DFT results

| Compound | Space group | Case | Method | Remark | Result | expt. |
|---|---|---|---|---|---|---|
| CoAgSn4 | P4/mmm | in the CoCuSn4 lattice | r²SCAN | - | average nearest-neighbor distance 2.675 Å; average Ag-site bond length (8 nearest neighbors) 2.779 Å | - |
| Mg7Ga | Fm-3m | - | r²SCAN+D3(BJ)+SOC | - | E_f -0.01 eV per atom | - |
| MgHfRhGa | F-43m | - | r²SCAN | - | lowest q = 0 optical phonon frequency ν_opt (minus sign if imaginary) 100.6 cm^-1 | - |
| Sc2RuNi | P4/mmm | - | r²SCAN | - | cell volume per atom 16.0 A^3/atom | - |
| AlSbO2 | C2/m | - | MACE-MPA-0 (machine-learned potential) | - | cell volume per atom 12.9 A^3/atom | - |
| Ti3S3Se2Te | R3 | at 1 GPa | rVV10 | without LO-TO splitting | highest phonon wavenumber at q = 0 (without LO–TO splitting) 343 cm^-1 | - |
| Rb2TaNbO6 | Imm2 | - | GGA-PBEsol | doubtful | hole effective mass (harmonic mean over directions) 1.598 m₀ | - |
| ordered BaAl1.5In0.5O4 | P3 | - | PBEsol+D3(BJ) | doubtful: the cell and its end members may not have kept one structure | ΔH_mix relative to BaAl2O4 (P6322) and BaIn2O4 (P6322) 11.36 meV/atom | - |
| Mo3P | Pm-3n | - | r²SCAN | - | crystal density 9.279 g/cm3; average nearest-neighbor distance 2.497 Å; length of lattice vector a 4.850 Å; average Mo-site bond length (14 nearest neighbors) 2.818 Å | Mo3P (tetragonal, I-42m): density = 9.14 g/cm³ |
| Ga4N3P | Cm | - | r²SCAN+D3(BJ)-ATM | - | cell volume per atom 13.3 A^3/atom | - |
| ordered Zn0.25Hg0.75Te | R3m | - | optB86b-vdW | doubtful: it includes the strain energy of another functional's geometry | E_f -0.14 eV per atom | - |
| ZrTaAg | P4/nmm | - | HISS | - | mean density of states in a window of roughly ±0.2 eV centred on EF 0.718 states/eV per atom | - |
| LaAlSn2 | P-3m1 | in the LaAlGe2 lattice | HSE06 | - | calculated band gap 0.00 eV | - |
| Al2SeSCl2 | Pm | - | HSE06+D3 | - | highest Γ-point phonon frequency of the simulation cell 583.3 cm^-1; ΔH_mix relative to AlSCl (P3m1) and AlSeCl (P3m1) 2.573 meV/atom | - |
| ZrPbO4 | I41md | - | LDA | - | conduction-band effective mass 0.28 m₀ | - |
| Sc2TaNbO8 | C2 | - | SevenNet-0 (machine-learned potential) | - | transverse acoustic velocity vT in polycrystalline form 2.961 km/s; elastic Debye temperature θD 438.5 K | - |
| VNi2Zn | P4/mmm | - | PET-OMat-S (machine-learned potential) | - | Hill shear modulus 75.65 GPa; Hill Young's modulus EH 197.4 GPa; C11 281.4 GPa; C12 91.90 GPa; C13 132.9 GPa; C33 237.6 GPa | - |
| AlB3P4 | Cm | +1.6% biaxial strain in the (010) plane, other dimensions held | M06-SX | - | calculated band gap 1.09 eV | - |
| NiRhSi4 | P4/mmm | - | LDA (VWN) | doubtful: it includes the strain energy of another functional's geometry | ΔH_mix relative to NiSi2 (Fm-3m) and RhSi2 (Fm-3m) -24.98 meV/atom | - |
| ZrNi2As2 | I4/mmm | - | GGA-PBEsol | - | lowest q = 0 optical phonon frequency ν_opt (minus sign if imaginary) 113.8 cm^-1 | - |
| AgAuSn | R-3m | - | GGA-PBEsol | - | lowest q = 0 optical phonon frequency ν_opt (minus sign if imaginary) 35.57 cm^-1 | - |
| Ga2AlB2As5 | R3m | - | r²SCAN | - | cell volume per atom 19.1 A^3/atom | - |
| NbAgRu | P63/mmc | - | rVV10 | - | calculated band gap 0.00 eV | - |
| Fe4Ga3 | I4/mmm | - | PET-OMat-S (machine-learned potential) | without LO-TO splitting | highest phonon wavenumber at q = 0 (without LO–TO splitting) 258 cm^-1 | - |
| ordered In0.2Ga0.8P0.4As0.6 | R3m | ε_biax = +2.4% in the (0001) plane | GFN1-xTB (tight binding) | without LO-TO splitting | highest phonon wavenumber at q = 0 (without LO–TO splitting) 350 cm^-1 | - |
| Mg3Te2S | Cc | at 1.5 GPa | vdW-DF3-opt2 | - | calculated band gap 2.36 eV | - |
| YCd2AsO6 | R3 | - | GGA-PBEsol | - | bulk elastic modulus 158 GPa | - |
| TiMo2Al9 | Fmmm | - | r²SCAN | - | length of lattice vector a 5.355 Å; b 8.376 Å; c-axis lattice parameter 16.10 Å; crystal density 4.438 g/cm3; average nearest-neighbor distance 2.666 Å | - |
| Fr2ZnCdI6 | P-3m1 | - | GGA-PBEsol | without LO-TO splitting | highest phonon wavenumber at q = 0 (without LO–TO splitting) 148 cm^-1 | - |
| Cd4Zn2Se2TeS3 | P1 | - | HSE06 | - | average distance between S and its 4 nearest neighbours 2.512 Å | - |
| Mg4S3O5 | R3 | - | BLYP | - | E_f -1.52 eV per atom | - |
| LaCu2Al3 | P6/mmm | - | r²SCAN+rVV10 | - | mean density of states in a window of roughly ±0.2 eV centred on EF 0.275 states/eV per atom | - |